Simulation summary

Calculations on Al2In2SnO8 (C2/m) with MS0 (remark: doubtful: it includes the strain energy of another functional's geometry) yield a ΔE_mix vs. C2/m In4SnO8 and C2/m Al4SnO8 of -32.63 meV per atom.